First-principles data

Compound  Symmetry  Theory  Result
monoclinic Bi₂Cd₃Pd₃  Pm, #6  PET-OMAD-S (machine-learned potential)  G_VRH 19.43 GPa; polycrystalline Young's modulus (Hill) 54.10 GPa
Ru2PtNi  Cmmm  PET-OMat-S (machine-learned potential)  G_VRH 126.6 GPa; polycrystalline Young's modulus (Hill) 325.6 GPa; ν_VRH 0.286; longitudinal wave speed cL in a polycrystal 5.513 km/s; shear sound speed (polycrystalline) 3.019 km/s; Debye temperature ΘD from the average sound velocity 419.6 K
orthorhombic Co₃PdSi₈  Pmmm, #47  GFN1-xTB (tight binding)  G_VRH 30.39 GPa; polycrystalline Young's modulus (Hill) 85.23 GPa
YLuAl2O6  P-3m1  MACE-MPA-0 (machine-learned potential)  G_VRH 84.76 GPa; polycrystalline Young's modulus (Hill) 218.4 GPa; elastic modulus C11 241.6 GPa; elastic modulus C12 115.8 GPa; elastic modulus C13 142.2 GPa; elastic modulus C33 273.9 GPa
trigonal Ga₅InP₆  P3m1, #156  GFN1-xTB (tight binding)  G_VRH 35.69 GPa; polycrystalline Young's modulus (Hill) 91.76 GPa; elastic modulus C11 120.2 GPa; elastic modulus C12 52.03 GPa; elastic modulus C13 36.39 GPa; elastic modulus C33 152.0 GPa
trigonal AlCu₂InO₄  P3̄m1, #164  MACE-MPA-0 (machine-learned potential)  G_VRH 42.74 GPa; polycrystalline Young's modulus (Hill) 115.5 GPa; elastic modulus C11 172.8 GPa; elastic modulus C12 81.47 GPa; elastic modulus C13 87.90 GPa; elastic modulus C33 378.4 GPa
Cu6GaBi  Pmm2  PET-OMat-S (machine-learned potential)  G_VRH 20.82 GPa; polycrystalline Young's modulus (Hill) 58.23 GPa; ν_VRH 0.398; longitudinal wave speed cL in a polycrystal 3.607 km/s; shear sound speed (polycrystalline) 1.485 km/s; Debye temperature ΘD from the average sound velocity 205.1 K
tetragonal Cd₂Co₃N₂Ni₃  P4̄m2, #115  PET-OMat-S (machine-learned potential)  G_VRH 75.34 GPa; polycrystalline Young's modulus (Hill) 198.5 GPa; energy per atom referenced to the Pmmm atomic arrangement 2.657 meV/atom
monoclinic Mg₂STe₃Zn₂  Pm, #6  PET-OMAD-S (machine-learned potential)  G_VRH 17.16 GPa; polycrystalline Young's modulus (Hill) 45.51 GPa; ν_VRH 0.326; longitudinal wave speed cL in a polycrystal 3.881 km/s; shear sound speed (polycrystalline) 1.971 km/s; Debye temperature ΘD from the average sound velocity 216.8 K
orthorhombic Hf₃Si₈Ta  C222, #21  PET-OMat-S (machine-learned potential)  G_VRH 99.69 GPa; polycrystalline Young's modulus (Hill) 243.6 GPa; ν_VRH 0.222; longitudinal wave speed cL in a polycrystal 5.820 km/s; shear sound speed (polycrystalline) 3.479 km/s; Debye temperature ΘD from the average sound velocity 456.7 K
tetragonal Be₂Ge₂Li  P4/nmm, #129  PET-OMAD-S (machine-learned potential)  G_VRH 38.95 GPa; polycrystalline Young's modulus (Hill) 98.79 GPa; elastic modulus C11 115.1 GPa; elastic modulus C12 57.29 GPa; elastic modulus C13 27.84 GPa; elastic modulus C33 187.1 GPa
LaScAl2O6  Fm-3m  SevenNet-l3i5 (machine-learned potential)  G_VRH 114.0 GPa; polycrystalline Young's modulus (Hill) 288.5 GPa; elastic modulus C11 325.5 GPa; elastic modulus C12 144.9 GPa; elastic modulus C44 133.2 GPa; ν_VRH 0.266